1. 4H-silicon carbide, B_{C}-O_{C} pair, 4H polytype, charge 0, spin 1/2, on the hexagonal site of C and the quasi-cubic site of C, about Cs symmetry, nucleus: Si with 3 C at 1.86 to 1.87 Å, with the most spin: HSE06 hybrid DFT (remark: the isotropic part lacks core polarization) smallest-magnitude principal value of the ²⁹Si hyperfine tensor -285 MHz, ²⁹Si hyperfine parameter A2 (principal values ordered by magnitude) -286 MHz, largest-magnitude principal value of the ²⁹Si hyperfine tensor -476 MHz
2. cubic gallium phosphide, O_{P}, charge -1, no free-carrier scattering: HSE06 (partly with r²SCAN force constants) + T-matrix and Boltzmann transport (remark: the same calculation in r2SCAN missed its lab check on dopants that give free carriers; the defect's scattering is probably a little low; from a small supercell, whose images affect the defect strongly) defect density required to reduce the lattice thermal conductivity by 10% at 300 K 1.8e+18 cm^-3, defect density required to reduce the lattice thermal conductivity by 50% at 300 K 3.3e+19 cm^-3
3. Sn-doped β-Ga2O3 (C2/m, 1.67% of Ga sites substituted, 6.3×10²⁰ cm⁻³), periodic array of neutral dopants, site beside 6 O, at the undoped r2SCAN lattice, site symmetry m, no spin-orbit coupling: TASK on r²SCAN geometries (remark: the same calculation in HSE06 missed its lab check) band-filling shift of the absorption edge for as many electrons in the rigid bands of the dopant-free host 0.781 eV, optical mass m_opt of the unperturbed host bands filled to the same electron concentration 0.406 m_0, unscreened plasmon energy of the undoped host at matched electron density in the rigid-band approximation (RBA) 1.47 eV
4. am-Al2O3 with a surface OH concentration of 7.2 per nm², C atom (in CHO2; bonded to H and 2 O) of reacted HCOOH (split into CHO2 (on Al) and H (on O)), coverage 0.90 per nm²: HSE06 ΔSCF on r²SCAN+rVV10 geometries (remark: one small patch, and a learned potential made the glass; the surface is metastable, as it has a lower form; other products may be lower; less sure, as electrons probably drifted into a level that the hole pulls down) C 1s core-level binding energy (CLBE, from the surface's pre-adsorption vacuum level, aligned to one measured peak) 294.50 eV
5. amorphous SiO2 film surface with an areal OH density of 4.1/nm², bis(cyclopentadienyl)ruthenium adsorbed on a full inhibitor layer of trimethoxy(propyl)silane (bound by Si(nPr)(OMe)3 + H* → SiC5H13O2* + CH4O; 2.8 per nm²), 1.45 nm² cell: r²SCAN+rVV10 (remark: one patch of a glass that a learned potential made; the slab has a lower form) smallest separation between an H atom of the molecule and an O atom of an inhibitor 2.31 Å, z(Ru, precursor) − z(top heavy atom, undisturbed layer) 2.0 Å, Q_Bader(adsorbate) 0.01 e
6. Langmuir-Hinshelwood step hfac* + H2O2* → Hhfac* + OOH* on Ir(111), Hhfac: hexafluoroacetylacetone (enol), hfac: hexafluoroacetylacetonate: harmonic transition-state theory on rev-vdW-DF2 (remark: this method missed its lab check on barriers) log10 of the reverse reaction rate per site in s⁻¹ at unit coverages and 300 °C 12.8
7. gas-phase dissociation Zn(MeCp)2 → Zn(MeCp) + MeCp: ωB97M-V//ωB97X-D3(BJ) (remark: not checked against measurements) bond strength (BDE, 0 K) 2.50 eV
8. H-passivated Si(111) surface with one H per top-layer Si, ordered monolayer of the alkyne C8H6 (Si-H* + R-C≡CH → Si-CH=CHR*, R = phenyl), 3.13 molecules per nm², 2 per cell: rev-vdW-DF2 (remark: this kind of calculation missed its lab check; such tilts were far too large) average tilt of the tails away from the perpendicular to the surface 4 deg
9. pristine TiN(100), reaction [C2H3O2]* + WCl5 → Cl* + [C2H3O2]WCl4* at a full inhibitor layer of acetic acid (bound by AcOH → C2H3O2* + ½ H2; 5.6 per nm²), 1.78 nm² cell: rev-vdW-DF2//r²SCAN+rVV10 (remark: not checked against measurements; an unconfirmed saddle) apparent barrier (transition state vs. separated reactants) -0.14 eV
10. Al0.67Sc0.33N:La (8.33 cat%), layered hexagonal structure with the layers fixed flat, clamped to the wurtzite phase's (0001) plane at -1% biaxial strain, one quasi-random Al28Sc16La4N48 cell: r²SCAN+rVV10 ECN of N 3.3, average length of bonds to N 1.910 Å
11. amorphous In-Zn-O with In:Zn = 1:5, In atom (neighbours O at 2.12, 2.17, 2.20 and 2.33 Å; H at 1.73 Å; nearest metal Zn at 3.02 Å; 1.73 Å from the defect) at an O vacancy holding one H (charge -1; as H on metal; the missing O was bonded to 3 In; nearest metals In at 2.1 Å, In at 2.1 Å, In at 2.3 Å, In at 3.5 Å and Zn at 3.5 Å): LAK ΔSCF on r²SCAN geometries (remark: not checked against measurements; a learned potential made the glass; it may ionize in a larger cell; metals trap two of the electrons, and in HSE06 such forms are almost never as stable as charge +1; without the cell's charged background, about 0.2 eV higher per unit of positive charge) In 3d core-level shift (CLS) from the mean In binding energy in the pristine film -0.07 eV
12. 2H-WSe2 in P63/mmc, N on Se's site next to Nb on W's site, 2H polytype, at the measured lattice, charge 0, Cs symmetry, local vibrational mode: the 3rd highest of 3: r2SCAN meta-GGA fractional contribution of the defect's nitrogen atom to the kinetic energy of the mode 0.97, inclination to the c axis of the motion of the nitrogen atom in the defect 86 deg